Calculated properties

When ordered In0.5Al0.5Te (space group #166) is calculated with r2SCAN, the density of states within about 0.2 eV of the Fermi level is 0.164 states/eV per atom, the mean Fermi velocity is 7.171 10⁵ m/s and the energy relative to the I4/mcm structure is 116.4 meV/atom.
When 1T-PdSe2 (-1.2% uniaxial deformation along [0001]) is calculated with PBEsol, the density of states within about 0.2 eV of the Fermi level is 0.407 states/eV per atom, the mean Fermi velocity is 5.740 10⁵ m/s, the energy relative to the unstrained cell is 0.516 meV/atom and the uniaxial stress, positive in tension is -0.725 GPa.